First-principles data

DFT-HSE06 gives an N dangling bond (backed by two Si) with S in place of the N near the interface of SiO2 on Si3N4 (d$_{int}$ = 6.0 Å (in a-Si$_{3}$N$_{4}$, from interface #2)) (remark: one site in one model; the glass itself may hold the carrier; this method missed its lab check) a (+2/+1) charge transition level above the a-Si$_{3}$N$_{4}$ VBM of 0.07 eV and a (+1/0) charge transition level above the a-Si$_{3}$N$_{4}$ VBM of 0.21 eV.